Sc₂AsPO₈ in I4̄m2 by DFT-PBE -> modulus of rigidity (Hill average) 69.58 GPa, modulus of elasticity (Hill average) 179.5 GPa, maximum zone-centre vibrational frequency of the computational cell 1011 1/cm, mixing energy relative to ScPO₄ and ScAsO₄ in the I41/amd structure 4.858 meV atom⁻¹, Poisson's ratio (Hill) 0.290, isotropic aggregate V_P 7.725 km s⁻¹
Ga₄InAlAs₆ in C222 by PET-MAD-S 1.6 (machine-learned potential) -> modulus of rigidity (Hill average) 37.29 GPa, modulus of elasticity (Hill average) 93.30 GPa, maximum zone-centre vibrational frequency of the computational cell 358.3 1/cm, mixing energy relative to InGa₂As₃ and AlGa₂As₃ in the I4̄m2 structure 1.468 meV atom⁻¹, Poisson's ratio (Hill) 0.251, hardness (Vickers, empirical estimate) 5.631 GPa
NiPdCoFe in Pm by EAM (force field) (remark: doubtful: it relaxed to a cell whose proportions differ from the given one's by over 8%) -> modulus of rigidity (Hill average) 43.85 GPa, modulus of elasticity (Hill average) 120.8 GPa, maximum zone-centre vibrational frequency of the computational cell 310.5 1/cm, Poisson's ratio (Hill) 0.378, isotropic aggregate V_P 4.836 km s⁻¹, transverse elastic wave velocity in the polycrystal 2.144 km s⁻¹
FeMn₃La₄Si₄ in I4̄2m by PET-OMat-S (machine-learned potential) -> modulus of rigidity (Hill average) 31.69 GPa, modulus of elasticity (Hill average) 67.37 GPa, maximum zone-centre vibrational frequency of the computational cell 364.6 1/cm, mixing energy relative to LaFeSi and LaMnSi in the P4/nmm structure 13.89 meV atom⁻¹
Si2GeC in P-4m2 by PET-OMat-S (machine-learned potential) -> modulus of rigidity (Hill average) 52.37 GPa, modulus of elasticity (Hill average) 136.1 GPa, Poisson's ratio (Hill) 0.300, isotropic aggregate V_P 6.931 km s⁻¹, transverse elastic wave velocity in the polycrystal 3.708 km s⁻¹, Debye temperature Θ_D from the average sound velocity 496.1 K
ordered Hf₀.₂₅Zr₀.₂₅Ti₀.₅O₂ in Pm by MACE-MPA-0+D3(BJ) (machine-learned potential) -> modulus of rigidity (Hill average) 23.78 GPa, modulus of elasticity (Hill average) 60.80 GPa, mixing energy relative to ZrTiO₄ and HfTiO₄ in the Pmc21 structure -0.772 meV atom⁻¹
Li7Au2N3 in R-3m by PET-MAD-S 1.6 (machine-learned potential) -> modulus of rigidity (Hill average) 43.62 GPa, modulus of elasticity (Hill average) 108.6 GPa, C11 120.4 GPa, C12 34.23 GPa, C13 17.07 GPa, C33 297.7 GPa
Al₆CuPt₂NiCo₂ in Pmm2 by PET-OMat-S (machine-learned potential) -> modulus of rigidity (Hill average) 64.37 GPa, modulus of elasticity (Hill average) 170.4 GPa, maximum zone-centre vibrational frequency of the computational cell 355.2 1/cm, mixing energy relative to Co₂Ni₃CuAl₆ and Co₂Pt₃CuAl₆ in the Pmm2 structure 1.883 meV atom⁻¹